{"compound": "bare Ta(110) slab", "system": "surface Ta atom (bonded to H and 10 Ta; level with the adsorbate-free surface's top heavy atom; one of 2 alike) beside reacted SiH(NMe2)3 (split into C6H18N3Si (on Ta) and H (on Ta)), adsorbed at an areal density of 0.81/nm²", "method": "r2SCAN ΔSCF on r2SCAN+rVV10 geometries", "remark": "its lab check passed, but had no case like this; other products may be lower", "binding energy of the Ta 4f7/2 photoemission line (zero at the Fermi level, calibrated using one measured line) [eV]": 22.05, "E_B(Ta 4f7/2) − E_B(substrate Ta 4f7/2) [eV]": 0.48, "Ta 4f7/2 XPS shift due to initial-state effects, measured from the substrate's own peak [eV]": 0.59, "final-state contribution to the Ta 4f7/2 core-level shift relative to the substrate peak [eV]": -0.11}